Simulation summary

Compound & Case & Theory & Remark & Result \\
\hline
monoclinic ZrO2 & vanadium incorporated on the Zr sublattice, charge -1, spin 1, about C1 symmetry, nucleus: O with 2 Zr at 2.03 to 2.05 Å and 1 V at 2.05 Å, 2.05 Å from the atom with the most spin & r2SCAN on HSE06 geometries & in a test radical the isotropic part was over 25% off the all-electron value & isotropic ¹⁷O hyperfine coupling a -0.43 MHz; axial ¹⁷O hyperfine coupling b (A∥ = a + 2b) 0.95 MHz \\
isolated Ru adatom on Pt(111) under 3% biaxial tensile strain & - & transition-state theory on PBEsol & not checked against measurements & rate per path of hopping in the easiest direction (25 °C) 9100 s⁻¹; rate per path of hopping in the easiest direction (100 °C) 510000 s⁻¹; rate per path of hopping in the easiest direction (250 °C) 5e+07 s⁻¹; rate per path of hopping in the easiest direction (400 °C) 6.4e+08 s⁻¹ \\